DFT results

At the r2SCAN+rVV10 level, scandium and vanadium co-doped o-Hf0.5Zr0.5O2 (Pbcn), dopant contents 9.38% Sc and 9.38% V of cation sites (no applied stress, one SQS realization with cell contents Hf13Zr13Sc3V3O64) shows a volume per cation of 35.76 Å³.
At the r2SCAN+rVV10 level, Hf0.5Zr0.5O2 (polar orthorhombic, No. 29) doped with Sc on 3.12% of cation sites and H on 1.56% of anion sites (zero stress, one Zr16Hf15ScO63H SQS supercell, coherent switching, oxygen moving across the cation planes, Pbcm pathway) shows a volume per cation at the transition state of 32.67 Å³ and a calculated band gap E_g (at the transition state) of 4.7 eV.
At the r2SCAN+rVV10 level, planar-constrained hexagonal h-AlN with 8.33% of the cations replaced by Li and 16.7% by Hf (no applied stress, one SQS realization with cell contents Al36Hf8Li4N48) shows a volume per cation of 21.03 Å³ and a c/a of 1.246.
At the r2SCAN+rVV10 level, tetragonal (P42/nmc) HfO2 with Mg on 6.25% of the cation sites and compensating vacancies on 3.12% of the O sites (clamped to the polar phase's (111) plane at -2% biaxial strain, in its own lowest orientation, one quasi-random Hf30Mg2O62 cell) (remark: the tetragonal cell is distorted, and is tetragonal only on average) shows a volume per cation of 33.38 Å³ and a mean in-plane stress (tensile positive) of -0.5 GPa.
According to r2SCAN+rVV10, polar orthorhombic (Pca21) Hf0.5Zr0.5O2 with Be on 3.12% of the cation sites and compensating vacancies on 1.56% of the O sites ((111) film at -2% biaxial strain, one quasi-random Zr16Hf15BeO63 cell, uniform polarization reversal through the tetragonal structure) (remark: the tetragonal structure is distorted) has a volume per cation at the transition state of 33.02 Å³ and a calculated band gap E_g (at the transition state) of 4.4 eV.
According to r2SCAN+rVV10, polar orthorhombic (Pca21) Hf0.5Zr0.5O2 with Mg on 6.25% of the cation sites and compensating vacancies on 3.12% of the O sites (clamped to the polar phase's (001) plane at +2% biaxial strain, in its own lowest orientation, one quasi-random Hf15Zr15Mg2O62 cell) has a volume per cation of 34.16 Å³ and a mean in-plane stress (tensile positive) of 5.8 GPa.
According to r2SCAN+rVV10, ZrO2:Zn (Pca2₁, 3.12% cation-site substitution, 1.56% of O sites vacant for charge balance) ((001) film, in-plane biaxial strain +2%, a single quasi-random Zr31ZnO63 configuration, best (lowest) unconstrained path found for reversing P in 32 f.u.) has a volume per cation at the transition state of 35.00 Å³ and a calculated band gap E_g (at the transition state) of 4.1 eV.
According to r2SCAN+rVV10, planar-constrained hexagonal h-ZnO with 8.33% of the cations replaced by Li and 8.33% by Al (no applied stress, one SQS realization with cell contents Zn40Li4Al4O48) has a volume per cation of 21.83 Å³ and a c/a of 1.295.
At the r2SCAN+rVV10 level, Mg-Hf co-doped wurtzite AlN with 16.7% Mg and 16.7% Hf on the cation sites ((0001) film, in-plane biaxial strain 0%, a single quasi-random Al32Mg8Hf8N48 configuration, best (lowest) unconstrained path found for reversing P in 48 f.u.) shows a volume per cation at the transition state of 22.94 Å³, an axial ratio c/a at the transition state of 1.563 and a calculated band gap E_g (at the transition state) of 2.5 eV.
At the r2SCAN+rVV10 level, Be-Sn co-doped wurtzite AlN with 25% Be and 25% Sn on the cation sites (unstressed, one Al24Be12Sn12N48 SQS, uniform polarity inversion across the flat-layer hexagonal state) shows a volume per cation at the transition state of 21.16 Å³, an axial ratio c/a at the transition state of 1.408 and a calculated band gap E_g (at the transition state) of 0.8 eV.
At the r2SCAN+rVV10 level, wurtzite Al0.67Sc0.33N with Y on 16.7% of the cation sites ((0001) film at +2% biaxial strain, one quasi-random Al24Sc16Y8N48 cell, lowest unconstrained path found for polarization reversal in 48 formula units) shows a volume per cation at the transition state of 25.15 Å³, an axial ratio c/a at the transition state of 1.388 and a calculated band gap E_g (at the transition state) of 2.2 eV.
At the r2SCAN+rVV10 level, layered hexagonal (held flat) ZnO with Ca on 25% of the cation sites (clamped to the wurtzite phase's (0001) plane at -3% biaxial strain, one quasi-random Zn36Ca12O48 cell) shows a volume per cation of 25.23 Å³, a c/a of 1.667 and a mean in-plane stress (tensile positive) of -11.5 GPa.
According to r2SCAN+rVV10, polar orthorhombic (Pca21) Hf0.5Zr0.5O2 with Ba on 3.12% of the cation sites and compensating vacancies on 1.56% of the O sites ((001) film at 0% biaxial strain, one quasi-random Zr16Hf15BaO63 cell, lowest unconstrained path found for polarization reversal in 32 formula units) has a volume per cation at the transition state of 34.09 Å³ and a calculated band gap E_g (at the transition state) of 4.5 eV.
At the r2SCAN+rVV10 level, tetragonal (P42/nmc) ZrO2 with Sc on 12.5% of the cation sites and Mo on 6.25% of the cation sites (stress-free, one quasi-random Zr26Sc4Mo2O64 cell) shows a volume per cation of 33.44 Å³.
At the r2SCAN+rVV10 level, HfO2:La (Pca2₁, 12.5% cation-site substitution, 3.12% of O sites vacant for charge balance) (epitaxially strained to the (111) plane of the polar phase at +2% biaxial strain, in its own lowest-energy orientation, single Hf28La4O62 SQS) (remark: the best-oriented polar phase is strongly distorted) shows a volume per cation of 35.24 Å³ and a mean in-plane stress (tensile positive) of 5.7 GPa.
At the r2SCAN+rVV10 level, ZrO2 in the polar orthorhombic Pca2_1 structure with N substituted on 1.56% and F on 1.56% of the anion sites (unstressed, Zr32O62NF simulation cell, uniform polarization switching through a tetragonal intermediate structure) shows a volume per cation at the transition state of 34.01 Å³ and a calculated band gap E_g (at the transition state) of 4.4 eV.
According to r2SCAN+rVV10, the polar Pca2₁ phase of ZrO2 with 6.25 cat.% Sn (Zr30Sn2O64 SQS (one configuration), (111) film strained biaxially by 0%, collective polarization reversal, o-t-o path) has a volume per cation at the transition state of 34.03 Å³ and a calculated band gap E_g (at the transition state) of 4.4 eV.
According to r2SCAN+rVV10, polar orthorhombic (Pca21) ZrO2 with Ca on 3.12% of the cation sites, compensating vacancies on 1.56% of the O sites and uncompensated vacancies on 3.12% of the O sites (stress-free, one quasi-random Zr31CaO61 cell, lowest unconstrained path found for polarization reversal in 32 formula units) has a volume per cation at the transition state of 33.87 Å³ and a calculated band gap E_g (at the transition state) of 1.4 eV.
At the r2SCAN+rVV10 level, HfO2:Y (Pca2₁, 12.5% cation-site substitution, 3.12% of O sites vacant for charge balance) (Hf28Y4O62 SQS (one configuration), (111) film strained biaxially by +2%, collective polarization reversal with role reversal of polar and spacer layers) shows a volume per cation at the transition state of 34.41 Å³ and a calculated band gap E_g (at the transition state) of 4.1 eV.
At the r2SCAN+rVV10 level, HfO2 in the polar orthorhombic Pca2_1 structure with N substituted on 1.56% and F on 1.56% of the anion sites (Hf32O62NF cell at zero stress, coherent polarization reversal in which polar layers become spacers and vice versa) (remark: another path to the same state is lower) shows a volume per cation at the transition state of 35.19 Å³ and a calculated band gap E_g (at the transition state) of 4.9 eV.
At the r2SCAN+rVV10 level, Ca-Hf co-doped wurtzite AlN with 16.7% Ca and 16.7% Hf on the cation sites (film orientation (0001), biaxial strain +1%, one Al32Ca8Hf8N48 SQS, switching path: uniform, via layered hexagonal) shows a volume per cation at the transition state of 22.09 Å³, an axial ratio c/a at the transition state of 1.381 and a calculated band gap E_g (at the transition state) of 1.2 eV.